compound, symmetry, system, method, remark, result
CHNH* → CH* + NH* on Si-terminated C54-TiSi2(111), -, -, RPBE//rev-vdW-DF2, not checked against measurements, reaction energy with each species adsorbed separately -0.23 eV
a-InGaZnO4, -, "O atom (bonded to 1 In and 3 Zn; 3.88 Å from the defect) at an O vacancy (charge +2; the missing O was bonded to 1 In, 1 Ga and 1 Zn; nearest metals Ga at 2.1 Å, Zn at 2.1 Å, In at 2.5 Å, Ga at 3.0 Å and Zn at 3.4 Å)", DFT-r2SCAN, "not checked against measurements; a learned potential made the glass; without the cell's charged background, about 0.2 eV higher per unit of positive charge; with the core hole its sign may differ", "initial-state oxygen 1s core-electron binding energy minus its mean value in the film without defects 0.43 eV; O 1s binding energy shift in the initial-state approximation, relative to the same atom without the defect 0.32 eV"
non-crystalline Si3N4 with 4.3 surface NH2 and 4.3 surface NH per square nanometer, -, "HfCl4 adsorbed on a full inhibitor layer of CF3COOH (bound by CF3COOH + NH2* → C2O2F3* + NH3; 3.4 per nm²), less one molecule per cell,, lateral cell area 1.16 nm², under 10 Pa of gas", transition-state theory on HSE06-D3(BJ)//r2SCAN+rVV10, not checked against measurements; one patch of a glass that a learned potential made; the slab has a lower form; with estimated vibrations, "log₁₀ of the equilibrium fractional surface coverage of the undissociated molecule at 250 °C, reactions excluded -3.7"
the gas-phase reaction Si5H12 + NH3 → Si(SiH3)3(NH2) + SiH4, -, -, transition-state theory on PBE0-D3(BJ), not checked against measurements; the barrier from the reactants' complex may be much higher, common logarithm of the pseudo-unimolecular rate constant in s⁻¹ at 200 °C with the co-reactant at 100 Pa -13.5; common logarithm of the pseudo-unimolecular rate constant in s⁻¹ at 300 °C with the co-reactant at 100 Pa -10.5; common logarithm of the pseudo-unimolecular rate constant in s⁻¹ at 400 °C with the co-reactant at 100 Pa -8.3
amorphous Hf0.5Zr0.5O2 on amorphous SiO2, -, Zr atom (bonded to 6 O at 1.95 to 2.22 Å; 1.3 Å into the amorphous Hf0.5Zr0.5O2 from the interface) in a stack, HSE06 ΔSCF, atoms' shifts narrowly missed their lab check; one small model of the interface, E_B − ⟨E_B⟩ for Zr 3d (average taken inside the amorphous Hf0.5Zr0.5O2) -0.14 eV
bare Co(0001) surface, -, "reaction Ru(dmbd)(CO)3 → C9H9O3Ru* + H* (by C-H scission; Ru(dmbd)(CO)3 = tricarbonyl(2,3-dimethylbutadiene)ruthenium), lateral cell area 0.84 nm², under 10 Pa of gas", transition-state theory on r2SCAN+rVV10, this method missed its lab check on sticking probabilities; assumes that the H is carried off; crowded by its periodic images; with estimated vibrations, "log10 of net reaction events per site per second at 150 °C, disregarding competing reactions 4.2; log10 of net reaction events per site per second at 250 °C, disregarding competing reactions 4.1; log10 of net reaction events per site per second at 350 °C, disregarding competing reactions 4.1; log10 of net reaction events per site per second at 450 °C, disregarding competing reactions 4.1"
carbon (C), No. 227, "point defect Mg_i, neutral defects, 1 × 10²⁰ cm⁻³, 300 K, RTA", PBEsol (partly with r2SCAN force constants) + T-matrix and Boltzmann transport, "the same calculation in r2SCAN missed its lab check; from a small supercell, whose images affect the defect strongly", phonon frequency at 50% cumulative lattice thermal conductivity 3.6 THz; phonon mean free path Λ corresponding to a normalized cumulative thermal conductivity of 50% 2600 nm
LaPdPb, No. 189, r2SCAN-relaxed structure, DFT-HSE06, -, v_F (Fermi-surface average) 4.55 ×10⁵ m/s
aqueous HF + HCl etch step that breaks the Si-O bond of the SiO2 model cluster SiF3-OSiH3, -, "3 extra explicit H2O, [preassociated etchant] = 1 M, associative mechanism", ωB97M-V/C-PCM//B3LYP-D4, this method missed its lab check; the change with temperature is unreliable, "log10 k (Eyring, per bond, k in s⁻¹, 80 °C, 1 M preassociated etchant) 2.1"
amorphous InGaZnO_x (In/Ga/Zn molar ratio 1/1/2), -, "O atom (neighbours Ga at 1.80 Å (which has 4 O), Zn at 1.87 Å (4 O), Zn at 1.96 Å (3 O); 2.47 Å from the defect) at an O vacancy holding one H (charge +1; as H on metal; the missing O was bonded to 1 In, 1 Ga and 2 Zn; nearest metals In at 2.0 Å, Zn at 2.3 Å, Zn at 2.4 Å, Ga at 2.7 Å and Zn at 3.5 Å)", HSE06 ΔSCF on r2SCAN geometries, "not checked against measurements; a learned potential made the glass; includes a lasting rearrangement of the glass; without the cell's charged background, about 0.2 eV higher per unit of positive charge", O 1s binding energy relative to the average for oxygen in the defect-free film 0.28 eV
gas-phase reaction ZrH(NMe2)3 → ZrH(NMe2)2 + NMe2, -, -, PBE0-D3(BJ), -, "r(Zr-N), leaving ligand, reactant geometry 2.029 angstrom; total Mayer-Wiberg bond order to the leaving ligand 1.02; inverse compliance constant of the breaking bond 294 N/m; sum of Bader atomic charges over the leaving ligand in the reactant -0.56 e; unrelaxed electronic dissociation energy 407 kJ/mol"
aqueous cleavage of the B-O bond of B(OH)2-OSi(OH)3 (a cluster model of borosilicate glass) by HF with H3PO4, -, "3 extra explicit H2O, [preassociated etchant] = 1 M, associative mechanism", ωB97M-V/C-PCM//B3LYP-D4, this method missed its lab check, "product-complex free energy at 25 °C, referenced to the free reactants 28.7 kJ/mol"
amorphous SiO2 with 4.1 OH per nm², -, "band of the torsion of OH bonded to Si (mixed with the rock of CH3 bonded to N; the higher in wavenumber of 2 such; one mode per cell) at the reacting site after the step O-H* + SiMe3(NMe2) → O-SiMe2(NMe2)* + CH4, 1.5 nm² cell", r2SCAN+rVV10, "not checked against measurements; one small patch, and a learned potential made the glass; noisy force constants; the product may have lower forms", I_IR per cell (E ⊥ surface) 5.4 km/mol
Nb(100) substrate with a pseudomorphic Ti coating, -, -, RPBE, the same calculation in r2SCAN+rVV10 missed its lab check on wetting, "energy change per atom on transferring metal from its unstrained bulk to monolayer 1 (negative when it wets) -0.44 eV; energy per atom to add ML 2, referenced to strain-free bulk metal 0.20 eV; energy per atom to add ML 3, referenced to strain-free bulk metal 0.09 eV; formation energy of the first monolayer per unit area, from the bulk metal and the bare substrate -0.64 J/m2; E_b per atom at 1 ML vs. free atoms (positive = bound) 5.26 eV; subsurface burial energy of the first monolayer, per atom (negative if burial is favored) 0.59 eV"
"free-standing HfO2 slab (parent phase: monoclinic P21/c, orientation: (-111), cation layers: 6)", -, "bare, defects per 44 Å²: 2 Lu on Hf and 1 V_O, dopant position: middle layers", r2SCAN on r2SCAN+rVV10 geometries, not checked against measurements, solution energy (taking up bixbyite Lu2O3 and giving off monoclinic HfO2) 0.748 eV per Lu; magnitude of the doping-induced change in the vacuum-level step 0.11 eV
silver (Ag), No. 225, "atomic sulfur adsorbed on the (111) surface, stepped (332) slab, no reconstruction, step type: B (close-packed, triangular microfacet), terrace width: 13.2 Å, coverage: 1 S per 8.6 Å of step, site: step, Ag coordination: 1 edge + 1 terrace + 2 foot", DFT-PBEsol, -, Δz above the unrelaxed step-edge atoms -0.42 angstrom; lateral distance from the unrelaxed step edge (positive towards the lower terrace) 2.08 angstrom; shortest S-Ag interatomic distance 2.39 angstrom
Al-to-Rh ligand transfer on Al/Rh-terminated RhAl(110) (Al(CH3CH(CH2)CH3)3F* + RhF5* → Al(CH3CH(CH2)CH3)2F* + Rh(CH3CH(CH2)CH3)F5*), -, -, r2SCAN+rVV10//rev-vdW-DF2, "the same calculation in rev-vdW-DF2 missed its lab check; a lower path, on which other bonds change too, may exist; only an estimate, as no saddle converged; a reactant or product has no intact minimum", barrier height from the separately adsorbed reactants 1.86 eV
a-HfO2/a-Al2O3 stack, -, Hf atom (bonded to 5 O at 1.91 to 2.13 Å; 2.5 Å from the defect's centre; 0.5 Å into the amorphous HfO2 from the interface) at an O vacancy (charge +2; 1.9 Å into the amorphous Al2O3 from the interface) in a stack, r2SCAN ΔSCF on HSE06 geometries, atoms' shifts narrowly missed their lab check; one small model of the interface; includes a wider rearrangement of the stack; the frozen core made Hf's shifts 21% too large in test molecules, Hf 4f chemical shift from the average binding energy in the bulk-like region of the amorphous HfO2 in the absence of the defect 0.52 eV
reaction CH3C(CH)CC(CH)CH3* + O* → CH3C(C)CC(CH)CH3* + OH* on the Ru(10-11) surface, -, -, optB88-vdW//rev-vdW-DF2, not checked against measurements, reaction energy with each species adsorbed separately 0.31 eV
clean (100)-oriented TiN surface, -, "reaction [C2H5O]* + Ru(PhEt)(Et-chd) → [C2H5O]Ru(PhEt)* + Et-chd (Ru(PhEt)(Et-chd) = (1-ethyl-1,4-cyclohexadiene)(ethylbenzene)ruthenium) at a full inhibitor layer of ethanol (bound by EtOH → C2H5O* + ½ H2; 6.7 per nm²), lateral cell area 1.78 nm², under 10 Pa of gas", transition-state theory on r2SCAN+rVV10, "not checked against measurements; from a constrained structure, not a true saddle; with estimated vibrations", log10 of the reaction probability at 250 °C -56.5
transition state of the gas-phase addition Nb((CH3)3CN)(N(CH3)2)3 + NH3 → Nb((CH3)3CNH)(N(CH3)2)3(NH2), -, singlet pathway, ωB97X-D3(BJ), -, absolute frequency of the imaginary mode 1527 cm⁻¹; r(Nb–H) for the extra bond linking the two reactants 2.15 angstrom; Nb-H Mayer bond order (extra bond between the reactants) 0.18; Σq_Hirshfeld (atoms of reactant 1) 0.14 e
amorphous InGaZnO_x (In/Ga/Zn molar ratio 4/1/1), -, "O atom (bonded to 2 In, 1 Ga and 1 Zn at 1.90 to 2.27 Å), no defects, quench #1", r2SCAN with semicore states, "such values missed their lab check; a learned potential made the glass; the sign means little, as η is near 1", ¹⁷O NMR quadrupolar coupling parameter C_Q -2.57 MHz
gaseous MoOI2, -, -, ωB97M-V//ωB97X-D3(BJ), -, ground-state spin multiplicity (2S+1) 3
"surface reaction BN(ads) → B(ads) + N(ads) on Si-terminated t-WSi2(112), t = tetragonal", -, -, harmonic transition-state theory on RPBE//rev-vdW-DF2, the surface itself rearranges, decadic logarithm of the forward rate coefficient in s⁻¹ at 200 °C -1.2; decadic logarithm of the forward rate coefficient in s⁻¹ at 300 °C 1.3; decadic logarithm of the forward rate coefficient in s⁻¹ at 400 °C 3.0